First-principles data

With r2SCAN on r2SCAN+rVV10 geometries, we obtain for a surface Mo atom (bonded to 10 Mo, and to N of the adsorbate; 0.1 Å above the adsorbate-free surface's top heavy atom) beside intact adsorbed SiMe3(NHSiMe3) on clean Mo(110) (coverage 0.89 per nm²) an initial-state Bader charge of Mo (no core hole) of 0.10 e and a q_Bader(Mo) with the core hole (hole charge included) of -0.32 e.